DFT results

hafnium titanium nickel silicide (HfTiNiSi3) in Amm2, orthorhombic, (010) surface plane, 5.6 Å slab | mBEEF | E_vac − EF 4.54 eV
BaRh2In intermetallic in R-3m, rhombohedral, (11-20) surface plane, 11.5 Å slab | HSE06 | E_vac − EF 3.14 eV